Task: estimate the DFT-r2SCAN result for Sc2ZnIn2 (#38).
Answer: mean Bader charge on scandium atoms 1.35 e, mean Bader charge on zinc atoms -0.69 e and mean Bader charge on indium atoms -1.00 e